DFT results

NiTeO4 (space group I41md), temperature: 300
functional: Boltzmann equation in r²SCAN+U
mean width of the phonons, as a share of their frequency, at 300 K by the Boltzmann equation in r2SCAN+U: 1.06 %
share of the lattice thermal conductivity that is tunnelling between modes at 300 K by the Boltzmann equation in r2SCAN+U: 2.16 %

Cu11Mn13O32 (space group R3), temperature: 300, grain: 50
functional: Boltzmann equation in r²SCAN+U
mean width of the phonons, as a share of their frequency, at 300 K by the Boltzmann equation in r2SCAN+U: 2.87 %
share of the lattice thermal conductivity that is tunnelling between modes at 300 K by the Boltzmann equation in r2SCAN+U: 27.19 %

Sr$_3$Fe$_2$MoO$_9$ (space group P-3c1), temperature: 300
functional: Boltzmann equation in r²SCAN+U
mean width of the phonons, as a share of their frequency, at 300 K by the Boltzmann equation in r2SCAN+U: 5.30 %
share of the lattice thermal conductivity that is tunnelling between modes at 300 K by the Boltzmann equation in r2SCAN+U: 47.51 %

Cu$_8$Fe$_2$O$_5$(PO$_4$)$_4$ (space group C2), temperature: 300
functional: Boltzmann equation in r²SCAN+U
mean width of the phonons, as a share of their frequency, at 300 K by the Boltzmann equation in r2SCAN+U: 5.45 %
share of the lattice thermal conductivity that is tunnelling between modes at 300 K by the Boltzmann equation in r2SCAN+U: 34.17 %

K$_2$CeMnO$_4$ (space group P2/c), temperature: 300
functional: Boltzmann equation in r²SCAN+U
mean width of the phonons, as a share of their frequency, at 300 K by the Boltzmann equation in r2SCAN+U: 7.16 %

RbMoO(PO$_4$)Cl (space group P4/nmm)
functional: Boltzmann equation in r²SCAN+U
mean width of the phonons, as a share of their frequency, at 300 K by the Boltzmann equation in r2SCAN+U: 13.9 %

HfVO$_4$ (space group P2/c), temperature: 300, grain: 20
functional: Boltzmann equation in r²SCAN+U
mean width of the phonons, as a share of their frequency, at 300 K by the Boltzmann equation in r2SCAN+U: 1.94 %
share of the lattice thermal conductivity that is tunnelling between modes at 300 K by the Boltzmann equation in r2SCAN+U: 5.24 %

Sr$_{12}$Mn$_6$O$_{23}$ (space group P-1)
functional: Boltzmann equation in r²SCAN+U
mean width of the phonons, as a share of their frequency, at 300 K by the Boltzmann equation in r2SCAN+U: 2.01 %

O'3-sodium nickelate (space group C2/m), temperature: 300, grain: 1
functional: Boltzmann equation in r²SCAN+U
mean width of the phonons, as a share of their frequency, at 300 K by the Boltzmann equation in r2SCAN+U: 1.60 %
share of the lattice thermal conductivity that is tunnelling between modes at 300 K by the Boltzmann equation in r2SCAN+U: 1.00 %

MgMo$_2$O$_4$ (space group Fd-3m), temperature: 300
functional: Boltzmann equation in r²SCAN+U
mean width of the phonons, as a share of their frequency, at 300 K by the Boltzmann equation in r2SCAN+U: 0.63 %
share of the lattice thermal conductivity that is tunnelling between modes at 300 K by the Boltzmann equation in r2SCAN+U: 1.45 %

Mg30MnCrO32 (space group P4/mmm)
functional: Boltzmann equation in r²SCAN+U
mean width of the phonons, as a share of their frequency, at 300 K by the Boltzmann equation in r2SCAN+U: 1.10 %

ZnNi$_9$O$_{10}$ (space group P-1)
functional: Boltzmann equation in r²SCAN+U
mean width of the phonons, as a share of their frequency, at 300 K by the Boltzmann equation in r2SCAN+U: 1.70 %

Ni$_2$Mn$_3$O$_8$ (space group P6$_3$mc), temperature: 300
functional: Boltzmann equation in r²SCAN+U+rVV10
mean width of the phonons, as a share of their frequency, at 300 K by the Boltzmann equation in r2SCAN+U: 1.10 %
share of the lattice thermal conductivity that is tunnelling between modes at 300 K by the Boltzmann equation in r2SCAN+U: 4.00 %

Mg$_{11}$Mn$_2$O$_{13}$ (space group Immm)
functional: Boltzmann equation in r²SCAN+U
mean width of the phonons, as a share of their frequency, at 300 K by the Boltzmann equation in r2SCAN+U: 1.11 %

Cu$_2$NiSiO$_5$ (space group C2/m), temperature: 300, grain: 1
functional: Boltzmann equation in r²SCAN+U
mean width of the phonons, as a share of their frequency, at 300 K by the Boltzmann equation in r2SCAN+U: 2.27 %
share of the lattice thermal conductivity that is tunnelling between modes at 300 K by the Boltzmann equation in r2SCAN+U: 5.46 %

Ca3Mg2Fe(CO3)6 (space group P-1)
functional: Boltzmann equation in r²SCAN+U
mean width of the phonons, as a share of their frequency, at 300 K by the Boltzmann equation in r2SCAN+U: 2.03 %